Calculated properties

Si₂C₃ [R3m]
functional: DFT-r2SCAN
DOS within ~0.2 eV of E_F: 0.061 states/eV per atom

WPBr [P-6m2], on the lattice of WPCl
functional: PBE+D3(BJ)
DOS within ~0.2 eV of E_F: 0.736 states/eV per atom

Ta₂WMo₂ [I4mm], (001) in-plane biaxial strain of +1.5%, no out-of-plane cell relaxation
functional: DFT-r2SCAN
DOS within ~0.2 eV of E_F: 0.504 states/eV per atom

Ag₃Sb [Pm3̄m]
functional: DFT (LDA)
DOS within ~0.2 eV of E_F: 0.296 states/eV per atom